DFT results

## Au₃Ba₂Bi₃Sr₄ in I4/mmm
HSE06 results
theoretical energy gap: 0.64 eV